With PBEsol, we obtain for a free-standing 2D crystal of Ge2SSe (space group Pmc21) (3 monolayers) a conduction-band effective mass of 0.39 mₑ.

With r2SCAN, we obtain for SiCO4 (space group C2221) a conduction-band effective mass of 0.55 mₑ.

Calculations on K4AgAuSb2 (space group C2/m) with vdW-DF-C09 yield a conduction-band effective mass of 0.34 mₑ.

Calculations on InGaSc2O6 (space group Cm) with PBEsol yield a conduction-band effective mass of 0.38 mₑ.

Calculations on a sheet of As4Se3S3 with revTPSS yield a conduction-band effective mass of 0.89 mₑ.

Calculations on GeBiSbTe4 (space group R3m) with vdW-DF-cx (remark: doubtful: the gap is so narrow that the bands may be inverted) yield a conduction-band effective mass of 0.14 mₑ.

Calculations on AlInGa6P2As6 (space group Cm) with PBE+D3 yield a conduction-band effective mass of 0.03 mₑ.

With PBEsol, we obtain for Sr2HfSnO6 (space group Pmna) a conduction-band effective mass of 0.39 mₑ.

With PBE+U, we obtain for AgCu3O2 (space group R-3m) a conduction-band effective mass of 1.30 mₑ.

With vdW-DF-C09, we obtain for YSiGeTaO8 (space group I-4) a conduction-band effective mass of 1.85 mₑ.

With PBE, we obtain for CdHgZnS3 (space group P3m1) a conduction-band effective mass of 0.08 mₑ.

Calculations on Al6SbAs4P (space group Cm) with RPBE yield a conduction-band effective mass of 0.15 mₑ.

With PBE, we obtain for a sheet of LaOBiS2 a conduction-band effective mass of 0.12 mₑ.

Calculations on CdAl2S2O2 (space group Imma) with LDA yield a conduction-band effective mass of 0.26 mₑ.

With GLLB-SC, we obtain for Bi2SeSCl2 (space group Pmc21) a conduction-band effective mass of 0.70 mₑ.

With PBE+D3, we obtain for AlGa2PAs2 (space group P1) a conduction-band effective mass of 0.13 mₑ.

With PBEsol, we obtain for Ge3SnSi2N8 (space group Pm) a conduction-band effective mass of 0.30 mₑ.

With PBE, we obtain for CsZnBAs2O8 (space group P-1) a conduction-band effective mass of 0.54 mₑ.

With r2SCAN, we obtain for BaSrZr2O6 (space group R3m) a conduction-band effective mass of 0.53 mₑ.

Calculations on a sheet of Sn4TeS3Se4 (space group P3m1) (1 layer) with r2SCAN+D3(BJ) yield a conduction-band effective mass of 0.32 mₑ.

With LDA, we obtain for Pb5S3SeTe (space group R3m) (remark: doubtful: the gap is so narrow that the bands may be inverted) a conduction-band effective mass of 0.11 mₑ.

Calculations on Cu3TaSe2S2 (space group Cmm2) with rev-vdW-DF2 (remark: doubtful) yield a conduction-band effective mass of 1.10 mₑ.

With PBE, we obtain for Cd4SeTe3 (space group Cm) a conduction-band effective mass of 0.05 mₑ.

Calculations on LiCuHgI4 (space group P222) with PBE (remark: doubtful) yield a conduction-band effective mass of 0.27 mₑ.

Calculations on In3GaC6N12 (space group R3) with PBE+D4 yield a conduction-band effective mass of 0.87 mₑ.

With r2SCAN, we obtain for In2Ga4As3P3 (space group Cm) a conduction-band effective mass of 0.08 mₑ.

With r2SCAN, we obtain for ScInCd2Al2O8 (space group Pm) a conduction-band effective mass of 0.34 mₑ.

Calculations on Hg4TeSO8 (space group P2) with r2SCAN+D3(BJ) yield a conduction-band effective mass of 0.34 mₑ.

Calculations on a free-standing 2D crystal of Sn3S5Se (space group Cm) (2 monolayers) with PBE+D3(BJ) (remark: doubtful) yield a conduction-band effective mass of 0.37 mₑ.

With PBE+D3(BJ), we obtain for WSSe (space group R3m) a conduction-band effective mass of 0.49 mₑ.

Calculations on Cd2HgSTe2 (space group Imm2) with r2SCAN yield a conduction-band effective mass of 0.06 mₑ.

With PBE, we obtain for AlInO3 (space group R3c) a conduction-band effective mass of 0.27 mₑ.